adsorbate-free InAs(110), etch step HBr(g) → Br (on 1 In) + H (on 1 As) (HBr splitting its H-Br bond, starting over In and As), surface area of 1.57 nm² per cell; transition-state theory on rev-vdW-DF2//r2SCAN+rVV10 (remark: not checked against measurements); log10 of the rate of crossing the barrier in s⁻¹ (from the gas at 1 Torr, per free site, 250 °C) 3.9; log10 of the rate of crossing the barrier in s⁻¹ (from the gas at 1 Torr, per free site, 600 °C) 3.5; log10 of the rate constant of crossing the barrier in s⁻¹ (from the adsorbed state, 25 °C) 9.6; log10 of the rate constant of crossing the barrier in s⁻¹ (from the adsorbed state, 250 °C) 10.5; log10 of the rate constant of crossing the barrier in s⁻¹ (from the adsorbed state, 600 °C) 10.9
AlRh in Pm-3m, #221, isolated 2.32 nm thick (110) slab, 11 atomic layers thick, [1-10] transport direction, T = 300 K; RPBE on rescaled r2SCAN geometries (remark: not checked against measurements); ballistic conductance per width (Fermi level shifted by -0.2 eV) 10.3 G₀/nm; ballistic conductance per width (Fermi level shifted by -0.1 eV) 10.4 G₀/nm; ballistic conductance per width (Fermi level shifted by +0.1 eV) 11.6 G₀/nm; ballistic conductance per width (Fermi level shifted by +0.2 eV) 14.0 G₀/nm
[B(C3H3O4)(OH)2(H2O)] in aqueous solution, tetrahedral, singlet, ligand bound by 1 carboxyl O, protonated at carboxyl O; ligand, in any protonation state: malonate; B3LYP-D4/C-PCM with no outer waters; O-H bond length of the most positive H 0.975 Å; zero-point energy 327.1 kJ/mol; coordination number of B 4
3C-SiC in F-43m, #216, Ni_Si, total spin moment of 0 μB in the +2 charge state and 1 μB in the +1 charge state; DD-r2SCAN; mass-weighted displacement ΔQ between the charge states (+2/+1) 0.70 amu^½ Å; largest displacement of an atom between the charge states (+2/+1) 0.07 Å
Si in Fd-3m, #227, (100) cleavage with Ge replacing Si atoms at the fracture plane, Ge areal density 1.69 nm⁻², i.e. 1 per 4 in-plane primitive cells, uncharged cell, interlayer spacing 1.36 Å at the cut; r²SCAN; rigid separation energy (at a rigid opening of 0.25 Å) 0.277 J/m²; rigid separation energy (at a rigid opening of 0.45 Å) 0.809 J/m²; rigid separation energy (at a rigid opening of 0.58 Å) 1.231 J/m²; rigid separation energy (at a rigid opening of 0.65 Å) 1.460 J/m²; rigid separation energy (at a rigid opening of 0.9 Å) 2.240 J/m²; rigid separation energy (at a rigid opening of 1.4 Å) 3.386 J/m²
polar orthorhombic (Pca21) HfO2 with Ta on 6.25% of the cation sites and N on 3.12% of the anion sites, fully relaxed, one Hf30Ta2O62N2 SQS, uniform switching through the tetragonal P4_2/nmc structure; r2SCAN+rVV10 (remark: the tetragonal structure is distorted); volume per cation site (at the transition state) 33.30 Å³; theoretical band gap (at the transition state) 4.29 eV
OH-terminated amorphous Al2O3 (7.2 OH nm⁻²), O atom (in C2F3O2; bonded to C; accepting 2 H bonds from O) of reacted CF3COOH (split into C2F3O2 (on Al) and H (on O)), coverage = 0.90/nm2; PBEsol ΔSCF on r2SCAN+rVV10 geometries (remark: not checked against measurements; one small patch, and a learned potential made the glass; the surface is metastable, as it has a lower form; other products may be lower); core-level O 1s binding-energy shift (relative to O bonded to C in gaseous CF3COOH) -1.70 eV
amorphous multicomponent oxide with In, Ga and Zn cations in a mole ratio of 1:3:2, Ga atom (neighbours O at 1.86, 1.86 and 1.88 Å; nearest metal Zn at 3.05 Å; 1.71 Å from the defect) with the most spin in its sphere at an O vacancy (charge +1; the missing O was bonded to 1 In, 1 Ga and 1 Zn; nearest metals Ga at 1.7 Å, Zn at 2.0 Å, In at 2.5 Å, Ga at 3.1 Å and In at 3.4 Å); LAK on r2SCAN geometries (remark: not checked against measurements; a learned potential made the glass; the isotropic part lacks core polarization; this form is never the stable one in HSE06); isotropic ⁶⁹Ga hyperfine coupling 1539 MHz; principal ⁶⁹Ga hyperfine value (smallest in size) 1473 MHz; principal ⁶⁹Ga hyperfine value (middle in size) 1474 MHz; principal ⁶⁹Ga hyperfine value (largest in size) 1670 MHz
AlCl3 adsorbed on a bare amorphous InGaZnO4 slab, not dissociated, surface concentration 0.86E14 cm-2; HSE06-D3//r2SCAN+rVV10 (remark: not checked against measurements; one small patch, and a learned potential made the glass; counts from the monomer, though the vapour can be largely dimers); adsorption energy (negative if bound) -3.99 eV
HfHCl2 + Cl channel of gas-phase HfHCl3 dissociation; PBE0-D3(BJ)//ωB97X-D3(BJ) (remark: not checked against measurements); bond dissociation energy at 0 K 5.35 eV
gas-phase reaction BCl(OiPr)2 → BCl(OiPr) + OiPr; r2SCAN-D4//PBE0-D3(BJ) (remark: not checked against measurements); bond dissociation enthalpy at 298 K 530.4 kJ/mol
N dopant at the O site of amorphous In-Ga-O with cation ratio In:Ga = 1:2, oxygen site, original nearest neighbors: Ga 1.83 Å, In 2.06 Å, In 2.15 Å; DD-PBE0 (remark: a learned potential made the glass; not checked against measurements, and a related check on crystals missed; a single hole may be bound too weakly; one site in one model); effective correlation energy U -1.05 eV
theta-TaN in P-6m2, C on N's site; r²SCAN (remark: a doubtful electronic state; not checked against measurements); lowest principal value of the elastic dipole (positive if it expands the crystal) 1.8 eV; middle principal value of the elastic dipole (positive if it expands the crystal) 4.3 eV; highest principal value of the elastic dipole (positive if it expands the crystal) 4.3 eV
CHCHCCO* → CHCHC* + CO* on Ru(10-15); r2SCAN+rVV10//rev-vdW-DF2 (remark: the same calculation in rev-vdW-DF2 missed its lab check); activation barrier from the adsorbed reactant 0.70 eV
amorphous multicomponent oxide with In, Ga and Zn cations in a mole ratio of 2:1:2, Zn atom (bonded to 4 O at 1.97 to 2.03 Å), pristine structure from quench run 2; HSE06 on r2SCAN geometries (remark: such values missed their lab check; a learned potential made the glass); quadrupole coupling C_Q of ⁶⁷Zn 13.1 MHz
calcium-doped tetragonal Hf0.5Zr0.5O2 (space group P42/nmc) with Ca on 6.25% of its cation sites and compensating vacancies on 3.12% of its O sites, on a (111) polar-phase template at -2% epitaxial strain, in its own energetically favored orientation, one Hf15Zr15Ca2O62 quasirandom configuration; PBEsol (remark: the same calculation in r2SCAN+rVV10 missed its lab check; the tetragonal cell is distorted, and is tetragonal only on average); mean static permittivity (at fixed strain) 24.8; static permittivity normal to the film (at fixed strain, with its fourfold axis at about 55° to the film's normal) 27.4; lowest principal static permittivity (at fixed strain) 22.7; middle principal static permittivity (at fixed strain) 24.0; highest principal static permittivity (at fixed strain) 27.7
gaseous CH3CF=CH2, name: 2-fluoropropene; r2SCAN-D4//ωB97X-D3(BJ) (remark: this method's mean absolute error is over its lab check's limit); vertical ionization energy 9.62 eV
clean W(110) surface, surface W atom (bonded to 10 W, and to Al of the adsorbate; level with the adsorbate-free surface's top heavy atom; one of 3 alike) beside reacted AlMe3 (split into CH3Al (on W) and 2 × CH3 (on W)), coverage = 0.88/nm2; RPBE ΔSCF on r2SCAN+rVV10 geometries (remark: its lab check passed, but had no case like this; other products may be lower); core-level W 4f7/2 binding energy (from the Fermi level, calibrated to one measured line) 30.97 eV; core-level W 4f7/2 binding-energy shift (relative to the substrate's own line) -0.42 eV
the gas-phase insertion SnCl4 + SiF2 → Sn(SiClF2)Cl3; PW6B95-D3(BJ)//ωB97X-D3(BJ) (remark: the same calculation in ωB97M-V missed its lab check on activation energies); activation enthalpy at 298 K (from separated reactants, singlet path) 3.8 kJ/mol
amorphous Ta2O5 surface with an OH density of 4.7 nm⁻², reaction [C2H5O]* + MoCl5 → Cl* + [C2H5O]MoCl4 at a full inhibitor layer of ethanol (bound by EtOH + OH* → C2H5O* + H2O; 4.7 per nm²), less one molecule per cell,, A = 1.27 nm² per cell; rev-vdW-DF2//r2SCAN+rVV10 (remark: not checked against measurements; one patch of a glass that a learned potential made; the separated products may be too high; the slab has a lower form); reaction energy (from the separated reactants to the separated products) -0.30 eV
V2N in P-31m, #162, vacancy-mediated aluminum diffusion, occupying the V lattice site, associated with a missing V atom; optB86b-vdW on r2SCAN geometries (remark: not checked against measurements; activation energies built on it missed their lab check); migration barrier (within the (001) plane) 2.60 eV; upper bound on the migration barrier (in all three dimensions) 2.75 eV; top of the highest hop in which the guest moves (above the lowest guest-vacancy pair) 1.23 eV
reaction Mo(N(CH3)2)4(g) → Mo(s) + 4 HCN(g) + 4 H2(g) + 4 CH3(g); optB88-vdW//rev-vdW-DF2 (remark: this method missed its lab check, putting depositions too far uphill); electronic reaction energy 13.20 eV; reaction free energy with each gas at 1 bar (200 °C) 3.74 eV; reaction free energy with each gas at 1 bar (300 °C) 2.12 eV; reaction free energy with each gas at 1 bar (400 °C) 0.49 eV
Lu:Hf0.5Zr0.5O2 in the antipolar Pbca phase, 6.25 cation% Lu, with compensating V_O on 1.56% of O sites, 0 GPa, Hf15Zr15Lu2O63 quasirandom supercell, single configuration; r2SCAN+rVV10 (remark: not checked against measurements); energy relative to the polar Pca21 phase -13.5 meV per formula unit
4H-SiC (P63mc) with Sn on 2.78% of the C sites (1.3×10²¹ cm⁻³), periodic array of neutral dopants, site beside 4 Si (hexagonal), at the undoped r2SCAN lattice, site symmetry 3m, no spin-orbit coupling; LAK on r2SCAN geometries (remark: not checked against measurements; another form is close in energy, and other methods may prefer it; the valence band edge is ill-defined); shift on doping of the lowest level into which the valence band edge splits -0.213 eV; spectral weight of the lowest level into which the valence band edge splits 76 %; shift on doping of the second-lowest level into which the valence band edge splits 1.423 eV; spectral weight of the second-lowest level into which the valence band edge splits 17 %
isolated neutral Ne–K diatomic system, state: lowest found, energy reference: free atoms; scalar-relativistic LDA (remark: not checked against measurements); interaction energy (1.5 Å apart) 7.478 eV; interaction energy (1.6 Å apart) 4.908 eV; interaction energy (1.8 Å apart) 2.033 eV; interaction energy (2 Å apart) 0.799 eV; interaction energy (2.2 Å apart) 0.296 eV; interaction energy (2.4 Å apart) 0.100 eV
amorphous In-Ga-Zn oxide (In:Ga:Zn = 1:1:2), O atom (bonded to 1 In and 3 Zn; 2.64 Å from the defect) at an O vacancy holding two H (charge +2; as one H on metal and a hydroxyl; the missing O was bonded to 2 In and 2 Zn; nearest metals In at 2.0 Å, Zn at 2.5 Å, In at 2.8 Å, Zn at 3.1 Å and Zn at 3.5 Å); HSE06 on r2SCAN geometries (remark: such values missed their lab check; a learned potential made the glass); quadrupole coupling C_Q of ¹⁷O 2.74 MHz
polar orthorhombic (Pca21) Hf0.5Zr0.5O2 with Lu on 12.5% of the cation sites and Ta on 12.5% of the cation sites, stress-free, one quasi-random Hf12Zr12Lu4Ta4O64 cell, lowest unconstrained path found for polarization reversal in 32 formula units; PBEsol (remark: not checked against measurements); switching barrier 41.4 meV per formula unit
H-passivated GaN(000-1), reaction Al(CH3)3(g) + H* → Al(CH3)2* + CH4(g) (exchange with a surface group; the molecule's C atom bonds to the surface group's H atom, and the rest of the molecule stays on the surface) at a surface N atom, fractional H surface coverage 0.75, slab supercell with 1.05 nm² surface area per side; ωB97M-V//r2SCAN+rVV10 (remark: not checked against measurements); activation barrier (from the adsorbed state) 1.58 eV; transition-state energy (relative to the separated reactants) -0.80 eV; reverse barrier (from the adsorbed products) 1.10 eV
surface fragment Al(Me-amd)Cl2 on the Al/Sc-terminated (111) face of Al3Sc, Me-amd: N,N'-dimethylacetamidinate; detailed balance with unit sticking on optB88-vdW//rev-vdW-DF2 (remark: the same calculation in rev-vdW-DF2 missed its lab check on binding energies; a pose with a barely broken bond is lower; some starts fell apart, so it may be short-lived); log10 of the desorption rate constant in s⁻¹ (200 °C) 3.0; log10 of the desorption rate constant in s⁻¹ (300 °C) 5.7; log10 of the desorption rate constant in s⁻¹ (400 °C) 7.7
SiF(OSiH3)3 + NH3 → HF + Si(NH2)(OSiH3)3 (in water), non-ionized species at 1 mol·L⁻¹ in pure water, solvent not modeled explicitly; DLPNO-CCSD(T)/CBS//B3LYP-D4 plus ωB97M-V/SMD solvation (remark: checked against only a few measurements; the continuum hydrates HF too weakly); Gibbs energy of reaction at 25 °C 79.2 kJ/mol
Al(CH3CH(CH2)CH3)2Br(ad) → Al(CH3CH(CH2)CH3)2(ad) + Br(ad) on Al3Ti(110) (Al-terminated); RPBE//rev-vdW-DF2; activation barrier from the adsorbed reactant 0.06 eV; energy of the transition state relative to the gas-phase reactant 0.05 eV
isolated neutral La–Au diatomic system, lowest-energy state found, classical scattering from the repulsive branch, as a function of c.m. collision energy; scalar-relativistic ωB97M-V (remark: not checked against measurements); momentum-transfer cross section (at 100 eV) 5.68 Å²; momentum-transfer cross section (at 300 eV) 3.83 Å²; momentum-transfer cross section (at 1000 eV) 2.29 Å²; momentum-transfer cross section (at 3000 eV) 1.29 Å²